First-principles data

## LiMg3Rh4Zn4 (Cm)
r2SCAN results
DOS within ~0.4 eV of EF: 0.311 states/eV per atom
mixing energy relative to MgRhZn and LiRhZn in the Amm2 structure: 12.48 meV atom⁻¹

## MgHfPd2 (P63/mmc), neutral Pd-on-Mg antisite, 32-atom cell
optB86b-vdW results
DOS within ~0.4 eV of EF: 0.544 states/eV per atom

## La2Pd3NiGa2 (P3m1, No. 156), substitutional Hf on the La site (14-fold site), site fraction 1/8
HISS results
DOS within ~0.4 eV of EF: 0.435 states/eV per atom

## Fe5Si2Ge (I4/mmm, No. 139)
mBEEF results
DOS within ~0.4 eV of EF: 0.345 states/eV per atom
DOS spin polarization near EF: 80.01 %
maximum site-projected spin moment: 2.782 Bohr magnetons